Calculated properties

PET-MAD-S 1.6 (machine-learned potential) gives K2InBiCl6 (R3) (+2.25% shear strain between [11-20] and [0001]) an energy relative to the unstrained cell of 0.473 meV/atom and a shear stress of 0.186 GPa.
rVV10 predicts that H3SBr (R3m) (+1.5% uniaxial deformation along [1-100]) has an energy relative to the unstrained cell of 0.225 meV/atom and a uniaxial stress, positive in tension of 0.339 GPa.
PET-OMat-S (machine-learned potential) predicts that In3GaAs3Sb (Pm) (-0.75% uniaxial strain along [001]) has an energy relative to the unstrained cell of 0.346 meV/atom and a uniaxial stress, positive in tension of -0.494 GPa.
PBEsol predicts that velikite (Cu2HgSnS4) (+1% uniaxial deformation along [110]) has an energy relative to the unstrained cell of 0.478 meV/atom and a uniaxial stress, positive in tension of 0.742 GPa.
r2SCAN gives NaH3N3C3O3Cl (R3m) (biaxially strained by -2.25% in the (0001) plane, cell otherwise fixed) an energy relative to the unstrained cell of 3.290 meV/atom and a mean in-plane stress, positive in tension of -1.819 GPa.
r²SCAN+rVV10 gives Na2LaO6I (R-3) (biaxially strained by +2% in the (11-20) plane, cell otherwise fixed) an energy relative to the unstrained cell of 7.469 meV/atom and a mean in-plane stress, positive in tension of 4.162 GPa.
PET-OMAD-S+D3(BJ) (machine-learned potential) predicts that YSc2In2N5 (R-3m) (biaxially strained by -2.25% in the (0001) plane, cell otherwise fixed) has an energy relative to the unstrained cell of 19.22 meV/atom and a mean in-plane stress, positive in tension of -11.98 GPa.
PBEsol predicts that Mg2In2O5 (R3m) (-1.5% uniaxial strain along [0001]) has an energy relative to the unstrained cell of 1.475 meV/atom and a uniaxial stress, positive in tension of -2.418 GPa.